Calculations on K$_{2}$MnW$_{3}$O$_{12}$ (R-3m) with r2SCAN+U yield an electron effective mass m* of 0.59 m0.
Calculations on Rb$_{3}$NaAg$_{2}$H$_{6}$ (P-3m1) with r²SCAN yield an energy offset between the first and second valence bands of 0.17 eV.
Calculations on Zr2B3 (Cmcm) with r²SCAN yield an interband imaginary permittivity ε″ at 0.5 eV of 24, an interband imaginary permittivity ε″ at 0.75 eV of 31, an interband imaginary permittivity ε″ at 1 eV of 28, an interband imaginary permittivity ε″ at 1.25 eV of 23, an interband imaginary permittivity ε″ at 1.5 eV of 20 and an interband imaginary permittivity ε″ at 2 eV of 19.
With r2SCAN+rVV10, we obtain for tetragonal Br1 Cs2 I5 Ti1 (I4mm) a density of states effective mass for electrons of 2.9 m0, a N$_{C}$ (300 K) of 1.2e+20 per cm³, a CB1–CB2 separation of 0.03 eV, a hole effective mass m$_{h}$* of 1.1 m0, a m$_{dh}$* of 2.5 m0 and a hole effective density of states (Nv) at 300 K of 9.9e+19 per cm³.
With r2SCAN+rVV10, we obtain for MnTaS$_{4}$ (P2/m) (remark: metallic, and in good metals electrons carry most of the heat) a B/G ratio of 1.61, a longitudinal speed of sound of 3.65 km s⁻¹, a shear sound velocity of 2.13 km s⁻¹, a mean sound velocity v$_{m}$ of 2.36 km s⁻¹, a θ$_{Debye}$ of 261 K and a minimum phonon thermal conductivity of 0.60 W/(m K).
With r²SCAN, we obtain for CaY$_{2}$As$_{2}$ (P4/mbm) a real part of the dielectric constant at a wavelength of 633 nm of 9.1 and an imaginary dielectric function ε$_{2}$(633 nm) of 11.
Calculations on Sn$_{4}$GeTe$_{5}$ (I4) with HSE yield a calculated energy gap of 0.59 eV.
Calculations on Ba(O$_{2}$)$_{2}$ (barium superoxide) (P2$_{1}$/c) with HSE yield a largest unsigned sphere-projected magnetic moment among oxygen sites of 0.34 μ_B.
With HSE, we obtain for NaUCl4 (C2/m) a calculated energy gap of 2.18 eV.
With r²SCAN, we obtain for Sc2VRu3 (Cmmm) an interband imaginary permittivity ε″ at 0.5 eV of 28, an interband imaginary permittivity ε″ at 0.75 eV of 23, an interband imaginary permittivity ε″ at 1 eV of 15, an interband imaginary permittivity ε″ at 1.25 eV of 18, an interband imaginary permittivity ε″ at 1.5 eV of 31 and an interband imaginary permittivity ε″ at 2 eV of 38.
Calculations on BaCuF$_{6}$ (P-1) with r²SCAN yield a V/N of 13.4 Å3/atom.
With r²SCAN, we obtain for ZrAgAuIn (F-43m) an interband imaginary permittivity ε″ at 0.5 eV of 6.3, an interband imaginary permittivity ε″ at 0.75 eV of 12, an interband imaginary permittivity ε″ at 1 eV of 14, an interband imaginary permittivity ε″ at 1.25 eV of 18, an interband imaginary permittivity ε″ at 1.5 eV of 21 and an interband imaginary permittivity ε″ at 2 eV of 18.